Computed values

[BLYP] Zr3WRu2Si3 (Amm2, #38), (010)-oriented surface, 17.8 Å thin film: density of states within about 0.2 eV of the Fermi level = 0.543 states/eV per atom
[PET-OMat-S (machine-learned potential)] GaAlO3 (Cm), Ti substituting for Al (6-fold site), 1 in 6: substitution energy = 0.39 eV